First-principles data

Calculations on ordered Cs0.5Rb0.5ScSe2 in C2/m, #12 with LDA (remark: doubtful) yield a CBM effective mass of 0.63 m_e.
Calculations on ordered Zr0.5Ti2.5N2O3 in Cm, #8 with PBE yield a CBM effective mass of 1.25 m_e.
With PBEsol, we obtain for Ba3MgNb2O9 in P-3m1 (-2.4% uniaxial strain along [0001]) a CBM effective mass of 0.69 m_e.
Calculations on marcasite FeS2 in Pnnm (+1.5% biaxial strain in the (001) plane) with r2SCAN yield a CBM effective mass of 1.58 m_e.